Formula & Symmetry & Case & Theory & Remark & Result \\
\hline
SnCo₂U₂ & P4/mbm, no. 127 & - & optPBE-vdW & doubtful & mean atomic volume 18.5 Å^3/atom \\
GaAuAg₂F₆(010) surface & C2/m, no. 12 & 17.1-Å-thick slab & HSE06 hybrid DFT & - & ionization potential (IP) 7.50 eV \\
Ir2Si & Pnma & - & DFT-LDA & - & electronic DOS in a window of about ±0.4 eV centered on the Fermi energy 0.491 states/eV per atom \\
Ti2CoAl2 & I4mm & neutral Al vacancy (4-fold site), 25-atom cell, from the pure elements & HSE06 hybrid DFT & doubtful: it includes the strain energy of another functional's geometry & energy of formation 3.60 eV \\
In₂La₂Tl₃RbO₈ & C2/m, no. 12 & - & r2SCAN meta-GGA & doubtful: the cell and its end members may not have kept one structure & excess enthalpy over a mechanical mixture of P2/m Rb₂LaInO₄ and P2/m Tl₂LaInO₄ 0.113 meV atom⁻¹ \\
L12 Pd₃Fe & - & Pb at the Pd position, site fraction 1/24 & PET-OMat-S (machine-learned potential) & - & substitution energy 0.40 eV \\
GaInPSb & P3m1, no. 156 & As at the Sb position, site fraction 1/9 & r2SCAN meta-GGA & - & substitution energy -0.40 eV \\
PbNiTh & F4̄3m, no. 216 & - & TM & doubtful: the gap is so narrow that the bands may be inverted & harmonic average of the effective mass of holes over crystal directions 0.307 m₀ \\
Zr3C & - & (11-20) film, about 8 Å thick, with Ta for the outermost Zr & HSE06 hybrid DFT & - & computed band gap 0.00 eV \\
AlRbPH(112̄0) surface & P6₃mc, no. 186 & 5.9-Å-thick slab & HSE06 hybrid DFT & - & geometric slab thickness excluding atomic radii 5.056 Å; minimum distance between any two atoms 1.638 Å \\
Cr₂Ti₂C₃(101̄1) surface & R3̄m, no. 166 & 12.7-Å-thick slab & r2SCAN meta-GGA & - & net magnetic moment μ 0.48 μB per atom \\
Sc₄AsSe₃ & I4/mmm, no. 139 & Sb at the As position, site fraction 1/4 & HSE12 & - & electronic DOS in a window of about ±0.4 eV centered on the Fermi energy 0.346 states/eV per atom \\
PdPt₇ & Fm3̄m, no. 225 & Ag at the Pt position (next to 12 Pt), site fraction 1/28 & r2SCAN meta-GGA & - & cell parameter a 7.876 Å; ⟨dNN⟩ (dopant site, 12-fold coordination) 2.791 Å; per-atom volume change ΔV/V0 0.319 % \\
Ni₃PtGeSi₃ & R3, no. 146 & Co at the Pt position, site fraction 1/4 & AM05 & - & electronic DOS in a window of about ±0.4 eV centered on the Fermi energy 0.392 states/eV per atom \\
BiInCuCo(110) surface & Pmc2₁, no. 26 & 6.4-Å-thick slab & BEEF-vdW & - & electron work function 4.18 eV \\
Co₈MoW₂Nb & P4̄m2, no. 115 & neutral vacant Co site (site 1 of 2), 24-atom cell, chemical potentials of the pure elements & BEEF-vdW & doubtful: it includes the strain energy of another functional's geometry & energy of formation 1.70 eV \\
ZnCu₂Au(110) surface & Pmm2, no. 25 & 10.8-Å-thick slab & rVV10 & - & electronic DOS in a window of about ±0.2 eV centered on the Fermi energy 0.351 states/eV per atom \\
Rb2MgSnTe4 & I-42m & - & DFT (PBEsol) & doubtful & orientationally averaged electronic relative permittivity εr,∞ 7.071; long-wavelength index of refraction (isotropic average) 2.659 \\
AlZn₄Pd₃La₂ & P4̄m2, no. 115 & neutral Pd antisite on the Zn site (site 2 of 3), 30-atom cell, chemical potentials of the pure elements & DFT (PBEsol) & - & energy of formation -0.19 eV \\
V₂WNbS₈ & Imm2, no. 44 & - & HSE06+D3(BJ) & doubtful: the cell isn't fully relaxed & electronic DOS in a window of about ±0.4 eV centered on the Fermi energy 0.178 states/eV per atom; electron spin polarization in an energy window around EF 5.05 %; highest spin moment of any atom 1.047 μ_B \\
InCoSc₂(110) surface & P4/mmm, no. 123 & 8.9-Å-thick slab & DFT (PBEsol) & - & electronic DOS in a window of about ±0.2 eV centered on the Fermi energy 0.823 states/eV per atom; highest spin moment of any atom 0.074 μ_B \\
Pb₂SSe & Pmmm, no. 47 & neutral Se antisite on the Pb site (next to 6 Se), 24-atom supercell & r2SCAN meta-GGA & - & average outward displacement of the defect's nearest neighbors -0.120 Å; largest atomic shift in the host crystal 0.398 Å \\
InCaSr₂N & P4/mmm, no. 123 & Pb at the Sr position, site fraction 1/16 & r2SCAN meta-GGA & - & electronic DOS in a window of about ±0.4 eV centered on the Fermi energy 0.738 states/eV per atom \\
ZrPd5Zn4 & P4/mmm & - & r2SCAN meta-GGA & - & electronic DOS in a window of about ±0.4 eV centered on the Fermi energy 0.407 states/eV per atom \\